We ran r2SCAN on HoTi2Al in P-1 (remark: 4f moments left out) and found that its net magnetic moment μ is 0.01 μB/atom. We ran r2SCAN+rVV10 on ZnIr2S5 in C2/m and found that its net magnetic moment μ is 0.00 μB/atom. We ran r2SCAN on Mn₃H₂ in #63 and found that its net magnetic moment μ is 0.50 μB/atom. We ran r2SCAN+rVV10 on Rh₂Al₂Bi in #12 and found that its net magnetic moment μ is 0.00 μB/atom. When Li6Mn9Rh7O32 in R-3m is calculated with r2SCAN+U (remark: the magnetic order is undecided), the net magnetic moment μ is 0.48 μB/atom. When SrHfSnS₅ in #12 is calculated with r2SCAN, the net magnetic moment μ is 0.00 μB/atom. When niobium dioxide fluoride in #63 is calculated with r2SCAN, the net magnetic moment μ is 0.00 μB/atom. We ran r2SCAN on dysprosium orthovanadate in #36 (remark: 4f moments left out) and found that its net magnetic moment μ is 0.00 μB/atom. When V3Mn20C6 in I4/mmm is calculated with r2SCAN (remark: the magnetic order is undecided), the net magnetic moment μ is 0.70 μB/atom. We ran r2SCAN on FeRu₂B in #194 and found that its net magnetic moment μ is 0.00 μB/atom. We ran r2SCAN on ordered Ga₀.₂Al₀.₈N in #156 and found that its net magnetic moment μ is 0.00 μB/atom. When Sc₂Mn₃Co in #12 is calculated with r2SCAN, the net magnetic moment μ is 0.39 μB/atom.